Calculated properties

## α-cristobalite SiO2(101) with 4.9 single silanols per nm², band of the O-H stretch of hydrogen-bonded OH bonded to Si (one mode per cell) at the reacting site after the step O-HfCl3* + tBuOH → O-HfCl2(OtBu)* + HCl (earlier: HfCl4 binds at O-H and loses Cl as HCl), 1.6 nm² cell
DFT (PBEsol) results
remark: the product may have lower forms
avg. bond length (stretching bonds): 1.006 angstrom